- InAl3P4 (indium aluminum phosphide) (space group P-43m, No. 215), substitutional palladium on the aluminum site (Pd_Al), an ordered alloy: DD-RSH-CAM shortest Pd–P bond length, q = -2 2.39 Å, Pd dopant offset from the lattice site at q = -2 0.01 Å
- In4AsP3 (space group P-43m), interstitial Pd, an ordered alloy: HSE06 shortest Pd–P bond length, q = 0 2.51 Å
- B3 aluminum phosphide, substitutional palladium on the aluminum site (Pd_Al): HSE06 shortest Pd–P bond length, q = -2 2.36 Å, Pd dopant offset from the lattice site at q = -2 0.06 Å